Computed values

1. tetragonal BeOsSi (space group No. 107): SevenNet-l3i5+D3(BJ) (machine-learned potential) lowest optical phonon at the zone centre (negative if imaginary) 270.4 cm⁻¹
2. trigonal KInBiH (space group No. 156): rev-vdW-DF2 lowest optical phonon at the zone centre (negative if imaginary) 85.13 cm⁻¹